Calculated properties

## bare Al(111) surface, surface Al atom (bonded to 9 Al, and to Cl of the adsorbate; 0.1 Å above the adsorbate-free surface's top heavy atom; one of 2 alike) beside intact adsorbed BCl3, surface coverage 0.91 nm⁻²
r²SCAN+rVV10 results
smallest bond length d(Al–Al): 2.78 Å
maximum bond distance r_max(Al–Al): 2.94 Å
aluminum–chlorine bond distance to the adsorbate: 2.47 Å